Simulation summary

crystal	symmetry	case	theory	remark	ionisation energy [eV]	experimental value
(11-20) ordered Cs0.5K0.5Br surface	R-3m, no. 166	5.0 Å film	HSE06@PBE	-	6.5	-
WSeTe	-	ultrathin sheet	r2SCAN meta-GGA	doubtful	5.5	-
low quartz (SiO2)	-	(0001) facet, 16.3 Å film	HSE06@PBE	-	9.8	SiO2 (amorphous): ionisation energy 9.4 eV
GaAlP2	Pmc21	(010) surface, 13.4 Å film	PBE+D3	-	5.4	-
sodium hydride (NaH)	Fm-3m, no. 225	(001) facet, 7.2 Å film	GGA-PBE	-	4.2	-
MgGeSi2O6	R3, no. 146	ultrathin sheet, 1 layer	HSE06@PBE	doubtful	5.3	-
(11-20) ordered ZnS0.5Se0.5 surface	R3m, no. 160	3.9 Å film	HSE06@PBE	-	6.7	-
SiS2	-	Se(S) in a sheet, 1 in 24	HSE06@PBE	-	6.1	-
(100) ordered Sn0.5Si0.5O2 surface	I-4, no. 82	5.3 Å film	r2SCAN meta-GGA	-	8.0	-
(100) monoclinic Bi2O3 surface	-	10.8 Å film	PBE+D3	-	4.5	-
H5As3O10	P-1, no. 2	ultrathin sheet, 2 layers	HSE06@PBE	-	8.8	-
silver bismuth chloride (AgBiCl4)	-	ultrathin sheet	GGA-PBE	-	6.2	-